Simulation summary

## Tl$_2$Po$_3$ in C2/c
r2SCAN+rVV10 results
average net Bader charge per Tl atom: 0.37 e
average net Bader charge per Po atom: -0.25 e

## TlNaFr$_2$Cl$_6$ in Fm$\bar{3}$m
r2SCAN+rVV10 results
average net Bader charge per Fr atom: 0.89 e
average net Bader charge per Na atom: 0.88 e
average net Bader charge per Tl atom: 1.42 e
average net Bader charge per Cl atom: -0.68 e